Calculated properties

cubic perovskite lead zirconate
functional: DFT (PBE)
energy per atom referenced to the Amm2 structure: 33.72 meV/atom

W3Re (space group Immm), +1.6% uniaxial strain along [010]
functional: EAM (force field)
atomic volume: 15.2 Å³ per atom